compound, symmetry, theory, result
LaRhCuSi2 (lanthanum rhodium copper silicide), "I-4m2, no. 119", r²SCAN, field gradient Vzz (La) -0.67 ×10²¹ V/m²; field gradient's asymmetry (La) 0.00; quadrupole coupling size (La) 3.31 MHz; highest NQR line (La) 0.710 MHz; field gradient Vzz (Rh) -2.73 ×10²¹ V/m²; field gradient's asymmetry (Rh) 0.00
BaTeSe2, "P2/m, no. 10", r²SCAN+rVV10, field gradient Vzz (Se) -25.6 ×10²¹ V/m²; field gradient's asymmetry (Se) 0.05
CuNiAsS2, "Cmc21, no. 36", r²SCAN, field gradient Vzz (Cu) -2.50 ×10²¹ V/m²; field gradient's asymmetry (Cu) 0.90; quadrupole coupling size (Cu) 13.3 MHz; highest NQR line (Cu) 7.51 MHz; field gradient Vzz (Ni) -0.98 ×10²¹ V/m²; field gradient's asymmetry (Ni) 0.68
KTlSiTe2Se, C2/m, r²SCAN+rVV10, field gradient Vzz (K) 1.24 ×10²¹ V/m²; field gradient's asymmetry (K) 0.21; quadrupole coupling size (K) 1.81 MHz; highest NQR line (K) 0.910 MHz; field gradient Vzz (Tl) 17.9 ×10²¹ V/m²; field gradient's asymmetry (Tl) 0.99
La3SbTe2, "C2/c, no. 15", r²SCAN+rVV10, field gradient Vzz (Sb) -1.29 ×10²¹ V/m²; field gradient's asymmetry (Sb) 0.13; quadrupole coupling size (Sb) 16.9 MHz; highest NQR line (Sb) 5.06 MHz
TiSiTe, P4/nmm, r²SCAN+rVV10, field gradient Vzz (Te) -4.08 ×10²¹ V/m²; field gradient's asymmetry (Te) 0.00
K6PuO6 (potassium plutonium oxide), "R-3, no. 148", r²SCAN+U, field gradient Vzz (K) -4.56 ×10²¹ V/m²; field gradient's asymmetry (K) 0.95; quadrupole coupling size (K) 6.65 MHz; highest NQR line (K) 3.79 MHz; field gradient Vzz (O) 4.36 ×10²¹ V/m²; field gradient's asymmetry (O) 0.59
MgSn5 intermetallic, "C2/m, no. 12", r²SCAN, field gradient Vzz (Mg) 0.43 ×10²¹ V/m²; field gradient's asymmetry (Mg) 0.05; quadrupole coupling size (Mg) 2.05 MHz; highest NQR line (Mg) 0.615 MHz
Ag6CdTe4 (silver cadmium telluride), "I-42m, no. 121", r²SCAN+rVV10, field gradient Vzz (Cd) 0.42 ×10²¹ V/m²; field gradient's asymmetry (Cd) 0.00; field gradient Vzz (Te) 14.0 ×10²¹ V/m²; field gradient's asymmetry (Te) 0.82
AgTe (silver telluride), "C2/m, no. 12", r²SCAN+rVV10, field gradient Vzz (Ag) 4.32 ×10²¹ V/m²; field gradient's asymmetry (Ag) 0.81; field gradient Vzz (Te) 38.4 ×10²¹ V/m²; field gradient's asymmetry (Te) 0.24
CoRhGa2 intermetallic, "P4/mmm, no. 123", r²SCAN, field gradient Vzz (Ga) 0.69 ×10²¹ V/m²; field gradient's asymmetry (Ga) 0.85; quadrupole coupling size (Ga) 2.85 MHz; highest NQR line (Ga) 1.59 MHz
Sr3Fe2O8 (strontium iron oxide), "R-3m, no. 166", r²SCAN+U, field gradient Vzz (Fe) -11.6 ×10²¹ V/m²; field gradient's asymmetry (Fe) 0.00
ZrNb2Al intermetallic, "P4/mmm, no. 123", r²SCAN, field gradient Vzz (Zr) -7.21 ×10²¹ V/m²; field gradient's asymmetry (Zr) 0.00; quadrupole coupling size (Zr) 30.7 MHz; highest NQR line (Zr) 9.21 MHz; field gradient Vzz (Nb) -4.61 ×10²¹ V/m²; field gradient's asymmetry (Nb) 0.27
V4Zn2CN, "P-3m1, no. 164", r²SCAN, field gradient Vzz (N) 0.20 ×10²¹ V/m²; field gradient's asymmetry (N) 0.48; quadrupole coupling size (N) 0.098 MHz; highest NQR line (N) 0.085 MHz
NiRhGa2, P4/mmm, r²SCAN, field gradient Vzz (Ga) -3.04 ×10²¹ V/m²; field gradient's asymmetry (Ga) 0.95; quadrupole coupling size (Ga) 12.6 MHz; highest NQR line (Ga) 7.17 MHz
CsLiO, Cmce, r²SCAN+rVV10, field gradient Vzz (Cs) -1.60 ×10²¹ V/m²; field gradient's asymmetry (Cs) 0.72; quadrupole coupling size (Cs) 0.133 MHz; highest NQR line (Cs) 0.027 MHz; field gradient Vzz (Li) 0.56 ×10²¹ V/m²; field gradient's asymmetry (Li) 0.20